1. BaZrO3 perovskite, pseudomorphic (001) layer, equibiaxial strain -2%, crystal symmetry I4/mcm, pseudocubic axis convention a ≤ b: LDA (remark: the same calculation in r2SCAN+rVV10 missed its lab check; r2SCAN+rVV10 missed a lab check of how strain shifts anatase's soft mode) ω_soft (E ∥ a) 135 cm-1, b-axis soft-mode frequency 135 cm-1, soft-mode frequency along the c axis 147 cm-1, a-axis soft-mode contribution normalized to the a-axis ionic dielectric constant 0.35, fraction of the b-axis ionic permittivity due to the soft mode 0.35, relative contribution of the soft mode to the lattice dielectric constant along c 0.55
2. the gas-phase dissociative electron attachment e⁻ + tBuCOOH → (CH3)3CCO + OH⁻, parent molecule: pivalic acid: B2GP-PLYP-D3(BJ)//ωB97X-D3(BJ) (remark: not checked against measurements) thermochemical onset at 0 K 2.78 eV
3. a-InGaZnO (In:Ga:Zn = 4:2:3), In atom (bonded to 5 O; 3.73 Å from the defect) at interstitial H (charge -1; as a hydroxyl; nearest metals In at 2.6 Å, In at 2.7 Å, In at 2.8 Å, In at 2.8 Å and Zn at 3.1 Å): HSE06 on r2SCAN geometries (remark: such values missed their lab check, which had only other elements; a learned potential made the glass; it may ionize in a larger cell; metals trap two of the electrons, and in HSE06 such forms are almost never as stable as charge +1; includes a lasting rearrangement of the glass) nuclear quadrupole interaction constant C_Q(¹¹⁵In) -117 MHz
4. Ni(CH2CCH2)Cp adsorbed on Ni-terminated δ-Ni2Si(100) (axes b < a < c): rev-vdW-DF2 (remark: this method missed its lab check) formation energy E_f with respect to solid nickel and gaseous CH4 and H2 7.26 eV